{"formula": "Hf₄Nb₃", "sg": "I4/mmm", "xc": "r2SCAN+SOC", "average DOS within approximately ±0.2 eV of the Fermi level [states/eV per atom]": 1.566}
{"formula": "hcp In", "xc": "BLYP", "average DOS within approximately ±0.2 eV of the Fermi level [states/eV per atom]": 0.495, "average electron speed at the Fermi level [10⁵ m/s]": 10.96}
{"formula": "Mo₂Ru₃Ag₂Rh", "sg": "Amm2", "xc": "r²SCAN", "average DOS within approximately ±0.2 eV of the Fermi level [states/eV per atom]": 0.691}
{"formula": "CaCuRuGe₂", "sg": "I-4m2", "xc": "r²SCAN", "average DOS within approximately ±0.2 eV of the Fermi level [states/eV per atom]": 0.548}
{"formula": "Y₂ZrZn", "sg": "P4mm", "xc": "PBEsol", "average DOS within approximately ±0.2 eV of the Fermi level [states/eV per atom]": 1.272, "average electron speed at the Fermi level [10⁵ m/s]": 2.274, "modulus of rigidity (Hill average) [GPa]": 30.25, "Young's modulus (Voigt–Reuss–Hill average) [GPa]": 77.49, "C11 [GPa]": 91.58, "C12 [GPa]": 35.17}
{"formula": "La₂Rh₂Ag", "sg": "P2/m", "xc": "vdW-DF", "average DOS within approximately ±0.2 eV of the Fermi level [states/eV per atom]": 0.564}
{"formula": "WC2", "sg": "R-3m", "xc": "BEEF-vdW", "average DOS within approximately ±0.2 eV of the Fermi level [states/eV per atom]": 0.237}
{"formula": "Mg₃ZnO", "sg": "Pm-3m", "xc": "PBEsol", "average DOS within approximately ±0.2 eV of the Fermi level [states/eV per atom]": 0.227}
{"formula": "Ta₃PtN", "sg": "Pm-3m", "case": "lattice fixed to that of V₃PtN", "xc": "BEEF-vdW", "average DOS within approximately ±0.2 eV of the Fermi level [states/eV per atom]": 0.596}
{"formula": "SnGeSi", "sg": "P-3m1", "case": "ε_biax = +4.5% in the (0001) plane, all other strains zero", "xc": "HSE06", "average DOS within approximately ±0.2 eV of the Fermi level [states/eV per atom]": 0.035}
{"formula": "Ni4SeTe3", "sg": "R3m", "xc": "TASK", "average DOS within approximately ±0.2 eV of the Fermi level [states/eV per atom]": 0.859}
{"formula": "Ti₂AuNiAl₂", "sg": "P-6m2", "xc": "LAK", "average DOS within approximately ±0.2 eV of the Fermi level [states/eV per atom]": 0.881}
{"formula": "Sc₃GaO", "sg": "P6₃/mmc", "xc": "r2SCAN+D3(BJ)-ATM", "average DOS within approximately ±0.2 eV of the Fermi level [states/eV per atom]": 0.987, "total-energy difference E − E_Pm-3m [meV atom⁻¹]": 51.23}
{"formula": "ZnAlB4", "sg": "Immm", "xc": "WC", "average DOS within approximately ±0.2 eV of the Fermi level [states/eV per atom]": 0.136}
{"formula": "Ti₂AgAl₃", "sg": "P3m1", "xc": "HSE06", "average DOS within approximately ±0.2 eV of the Fermi level [states/eV per atom]": 0.430}
{"formula": "Re₃Si₄", "sg": "I4/mmm", "case": "P = 16 GPa", "xc": "HSE06", "average DOS within approximately ±0.2 eV of the Fermi level [states/eV per atom]": 0.296}
{"formula": "MoTiSiGe₃", "sg": "C2", "xc": "HSE06", "average DOS within approximately ±0.2 eV of the Fermi level [states/eV per atom]": 0.268}
{"formula": "NiAs-type PtSn", "sg": "P6₃/mmc", "xc": "PBEsol", "average DOS within approximately ±0.2 eV of the Fermi level [states/eV per atom]": 0.366, "average electron speed at the Fermi level [10⁵ m/s]": 9.685, "direction-averaged Drude plasma frequency [eV]": 7.291, "Drude ħω_p (ab-plane component) [eV]": 7.948, "unscreened plasma frequency along c [eV]": 5.754, "orientation-averaged ρλ product [10⁻¹⁶ Ω m²]": 10.14}
{"formula": "Fe₃PdP", "sg": "Pm-3m", "xc": "r²SCAN", "average DOS within approximately ±0.2 eV of the Fermi level [states/eV per atom]": 1.155, "spin polarization near EF [%]": -71.74, "highest spin moment of any atom [μ_B]": 2.809}
{"formula": "W₂TaSi₂C₅", "sg": "P3m1", "xc": "rSCAN", "average DOS within approximately ±0.2 eV of the Fermi level [states/eV per atom]": 0.280}
{"formula": "Nb₃W₂V", "sg": "P4/mmm", "xc": "r2SCAN+SOC", "average DOS within approximately ±0.2 eV of the Fermi level [states/eV per atom]": 1.022}
{"formula": "MoAlN2", "sg": "I41/amd", "xc": "HSE06", "average DOS within approximately ±0.2 eV of the Fermi level [states/eV per atom]": 0.273}
{"formula": "Ca₄Pt", "sg": "Pm-3m", "xc": "vdW-DF3-opt2", "average DOS within approximately ±0.2 eV of the Fermi level [states/eV per atom]": 0.661}
{"formula": "La₂NiZn", "sg": "Amm2", "case": "P = 1.5 GPa", "xc": "HSE06", "average DOS within approximately ±0.2 eV of the Fermi level [states/eV per atom]": 0.720, "average electron speed at the Fermi level [10⁵ m/s]": 2.586}